Calculated properties

compound & symmetry & system & theory & remark & calculated bandgap energy [eV] \\
\hline
Au2MnRhS4 & P2 & 1 + 1 superlattice & HSE06 & doubtful: the cell isn't fully relaxed & 0.00 \\